PBEsol gives non-polar orthorhombic (Pbcn) HfO2 with uncompensated vacancies on 1.56% of the O sites (stress-free, Hf32O63 cell) (remark: not checked against measurements) a relative energy (polar Pca2_1 phase = 0) of 80.5 meV per formula unit.